Formula & Symmetry & Case & Theory & Result \\
\hline
GaAlInB5N8 & Pm & -2.25% biaxial strain in the (001) plane, other dimensions held & revPBE & electron effective mass m* 0.98 m_e \\
SnCuPF & P4/mmm, tetragonal & - & r²SCAN & ΔE$_f$ -0.72 eV/atom \\
Mg$_2$AsI & R3m, rhombohedral & - & PET-MAD-S 1.6 (machine-learned potential) & ΔE$_f$ -0.82 eV/atom \\
In4GaAs2Sb3 & I-4m2 & - & SevenNet-0 (machine-learned potential) & ΔE$_f$ -0.15 eV/atom \\
hafnium niobium molybdenum nitride (HfNb$_2$Mo$_3$N$_6$) & P3m1, trigonal & - & r²SCAN & unit-cell parameter a 2.911 Å; c lattice constant 17.27 Å; ρ$_{calc}$ 9.645 g/cm3; avg. NN distance r$_{NN}$ 2.203 Å \\
calcium tin zirconium oxide (Ca$_2$SnZrO$_6$) & Fm$\bar{3}$m, cubic & 20 GPa & rigid-ion Morse (force field) & atomic volume 12.3 Å^3/atom \\
tungsten molybdenum silicide (W$_3$MoSi$_8$) & C2/m, monoclinic & 2.5 GPa & GGA-PBE & atomic volume 13.6 Å^3/atom \\
antiperovskite Ca$_3$SnO & - & - & HSEsol & calculated E$_g$^dir 0.397 eV \\